Ba3FeUS6 in R-3c
functional: r²SCAN+rVV10
max. atomic-sphere spin moment m<sub>s</sub>: 3.50 μ_B
total energy of the lowest non-AM ordering minus that of the lowest AM ordering: -74 meV per magnetic atom

ZrOSCl<sub>6</sub> in No. 14
functional: r²SCAN+rVV10 shifted to the HSE06 gap
long-wavelength refractive index: 1.82
high-frequency dielectric constant: 3.31
refractive index at a wavelength of 589 nm: 1.87
static electronic birefringence: 0.161
optical birefringence at 589 nm: 0.181
Abbe coefficient: 24